{"compound": "orthorhombic copper germanate", "method": "r²SCAN+U", "quadrupole coupling size (Ge) [MHz]": 19.7, "highest NQR line (Ge) [MHz]": 3.27}
{"compound": "Pd8Sb2As", "space_group": "C2/m", "method": "r2SCAN", "quadrupole coupling size (As) [MHz]": 39.2, "highest NQR line (As) [MHz]": 20.5}
{"compound": "Ca2MgZn3Sn4", "space_group": "P-4m2", "method": "r2SCAN", "quadrupole coupling size (Mg) [MHz]": 3.93, "highest NQR line (Mg) [MHz]": 1.18}
{"compound": "RbNiPaSe3", "space_group": "Cmcm", "method": "r²SCAN+rVV10", "quadrupole coupling size (Ni) [MHz]": 10.6, "highest NQR line (Ni) [MHz]": 5.30}
{"compound": "MnTiS3", "space_group": "R-3", "method": "r2SCAN", "quadrupole coupling size (Ti) [MHz]": 1.50, "highest NQR line (Ti) [MHz]": 0.322, "field gradient Vzz (S) [×10²¹ V/m²]": -3.46, "field gradient's asymmetry (S)": 0.31, "quadrupole coupling size (S) [MHz]": 5.80, "highest NQR line (S) [MHz]": 2.95}
{"compound": "LiAlP2Se6", "space_group": "C2", "method": "r²SCAN+rVV10", "quadrupole coupling size (Al) [MHz]": 1.42, "highest NQR line (Al) [MHz]": 0.420, "field gradient Vzz (P) [×10²¹ V/m²]": -0.149, "field gradient's asymmetry (P)": 0.62}
{"compound": "Zr6RuIn2", "space_group": "P-62m", "method": "r2SCAN", "quadrupole coupling size (In) [MHz]": 315, "highest NQR line (In) [MHz]": 52.5}
{"compound": "KCuTiS3", "space_group": "P21/m", "method": "r2SCAN", "quadrupole coupling size (Cu) [MHz]": 8.09, "highest NQR line (Cu) [MHz]": 4.15, "field gradient Vzz (Ti) [×10²¹ V/m²]": -2.58, "field gradient's asymmetry (Ti)": 0.41, "quadrupole coupling size (Ti) [MHz]": 15.4, "highest NQR line (Ti) [MHz]": 3.24}